Compound; Space group; experiment; Theory; Result
In2IBr; Pmma; -; DFT-r2SCAN; "electron effective mass for density of states calculations 0.44 mₑ; smallest principal value of the conduction-band effective mass tensor 0.17 mₑ; effective electron mass mn* in the direction of largest mass 0.47 mₑ; interband spacing to the next-higher band at the electron band edge 0.92 eV; valence-band DOS effective mass 0.85 mₑ; lowest hole effective mass in any crystal direction 0.12 mₑ"
HfCu2Br6; R-3; -; r2SCAN+rVV10; "electron effective mass for density of states calculations 5.94 mₑ; smallest principal value of the conduction-band effective mass tensor 1.11 mₑ; effective electron mass mn* in the direction of largest mass 25.05 mₑ; interband spacing to the next-higher band at the electron band edge 0.33 eV; valence-band DOS effective mass 7.09 mₑ; lowest hole effective mass in any crystal direction 1.90 mₑ"
YGaGeO5; Pbam; -; DFT-r2SCAN; "electron effective mass for density of states calculations 0.38 mₑ; smallest principal value of the conduction-band effective mass tensor 0.36 mₑ; effective electron mass mn* in the direction of largest mass 0.42 mₑ; interband spacing to the next-higher band at the electron band edge 1.03 eV; valence-band DOS effective mass 12.87 mₑ; lowest hole effective mass in any crystal direction 4.71 mₑ"
Ga3InAsP3; Cm; -; r2SCAN+rVV10; "electron effective mass for density of states calculations 0.14 mₑ; smallest principal value of the conduction-band effective mass tensor 0.12 mₑ; effective electron mass mn* in the direction of largest mass 0.24 mₑ; interband spacing to the next-higher band at the electron band edge 0.50 eV; valence-band DOS effective mass 0.58 mₑ; lowest hole effective mass in any crystal direction 0.13 mₑ"
MoWSe4; P-6m2; -; DFT-r2SCAN; "electron effective mass for density of states calculations 2.31 mₑ; smallest principal value of the conduction-band effective mass tensor 0.57 mₑ; effective electron mass mn* in the direction of largest mass 8.88 mₑ; interband spacing to the next-higher band at the electron band edge 0.32 eV; valence-band DOS effective mass 1.02 mₑ; lowest hole effective mass in any crystal direction 1.00 mₑ"
VBiPbO5; P-1; -; DFT-r2SCAN; "electron effective mass for density of states calculations 9.79 mₑ; smallest principal value of the conduction-band effective mass tensor 3.12 mₑ; effective electron mass mn* in the direction of largest mass 6.46 mₑ; interband spacing to the next-higher band at the electron band edge 0.24 eV; valence-band DOS effective mass 2.36 mₑ; lowest hole effective mass in any crystal direction 1.54 mₑ"
Tl2Ge4O9; P63/m; -; DFT-r2SCAN; "electron effective mass for density of states calculations 0.82 mₑ; smallest principal value of the conduction-band effective mass tensor 0.38 mₑ; effective electron mass mn* in the direction of largest mass 1.20 mₑ; interband spacing to the next-higher band at the electron band edge 0.84 eV; valence-band DOS effective mass 3.51 mₑ; lowest hole effective mass in any crystal direction 1.47 mₑ"
AgSH; R3m; -; r2SCAN+rVV10; "electron effective mass for density of states calculations 0.21 mₑ; smallest principal value of the conduction-band effective mass tensor 0.15 mₑ; effective electron mass mn* in the direction of largest mass 0.46 mₑ; interband spacing to the next-higher band at the electron band edge 4.62 eV; valence-band DOS effective mass 4.31 mₑ; lowest hole effective mass in any crystal direction 0.43 mₑ"
MnCsBr3; P63/mmc; -; r2SCAN+U+rVV10; "electron effective mass for density of states calculations 2.89 mₑ; minimum energy separation to the next conduction band for states near the CBM 0.00 eV; smallest principal value of the conduction-band effective mass tensor 2.70 mₑ; effective electron mass mn* in the direction of largest mass 18.76 mₑ; interband spacing to the next-higher band at the electron band edge 0.14 eV; valence-band DOS effective mass 6.30 mₑ"
demicheleite-(I) (BiSI); -; -; r2SCAN+rVV10; "electron effective mass for density of states calculations 1.18 mₑ; smallest principal value of the conduction-band effective mass tensor 0.24 mₑ; effective electron mass mn* in the direction of largest mass 1.41 mₑ; interband spacing to the next-higher band at the electron band edge 0.10 eV; valence-band DOS effective mass 4.23 mₑ; lowest hole effective mass in any crystal direction 0.90 mₑ"
Bi2SiO5; Cmc21; -; DFT-r2SCAN; "electron effective mass for density of states calculations 0.68 mₑ; smallest principal value of the conduction-band effective mass tensor 0.37 mₑ; effective electron mass mn* in the direction of largest mass 3.33 mₑ; interband spacing to the next-higher band at the electron band edge 1.08 eV; valence-band DOS effective mass 2.12 mₑ; lowest hole effective mass in any crystal direction 0.74 mₑ"
chalcopyrite-type ZnSiP2; -; electron mass 0.11 m_e (300 K, Hall effect), hole mass 0.4 m_e; r2SCAN+rVV10; "electron effective mass for density of states calculations 0.48 mₑ; smallest principal value of the conduction-band effective mass tensor 0.28 mₑ; effective electron mass mn* in the direction of largest mass 0.84 mₑ; interband spacing to the next-higher band at the electron band edge 0.64 eV; valence-band DOS effective mass 0.51 mₑ; lowest hole effective mass in any crystal direction 0.41 mₑ"
Hg4Mg6Sr5P10; C2/m; -; DFT-r2SCAN; "electron effective mass for density of states calculations 1.20 mₑ; smallest principal value of the conduction-band effective mass tensor 0.20 mₑ; effective electron mass mn* in the direction of largest mass 2.02 mₑ; interband spacing to the next-higher band at the electron band edge 0.08 eV; valence-band DOS effective mass 0.66 mₑ; lowest hole effective mass in any crystal direction 0.29 mₑ"
Y4N2S3; C2/m; -; r2SCAN+rVV10; "electron effective mass for density of states calculations 2.21 mₑ; smallest principal value of the conduction-band effective mass tensor 0.45 mₑ; effective electron mass mn* in the direction of largest mass 8.56 mₑ; interband spacing to the next-higher band at the electron band edge 1.55 eV; valence-band DOS effective mass 1.11 mₑ; lowest hole effective mass in any crystal direction 0.37 mₑ"
Ba2HgTeO6; I4/m; -; r2SCAN+rVV10; "electron effective mass for density of states calculations 0.37 mₑ; smallest principal value of the conduction-band effective mass tensor 0.36 mₑ; effective electron mass mn* in the direction of largest mass 0.37 mₑ; interband spacing to the next-higher band at the electron band edge 4.07 eV; valence-band DOS effective mass 2.61 mₑ; lowest hole effective mass in any crystal direction 1.21 mₑ"
KSn2Se4; Cm; -; r2SCAN+rVV10; "electron effective mass for density of states calculations 0.88 mₑ; smallest principal value of the conduction-band effective mass tensor 0.57 mₑ; effective electron mass mn* in the direction of largest mass 0.86 mₑ; interband spacing to the next-higher band at the electron band edge 0.68 eV; valence-band DOS effective mass 4.98 mₑ; lowest hole effective mass in any crystal direction 1.54 mₑ"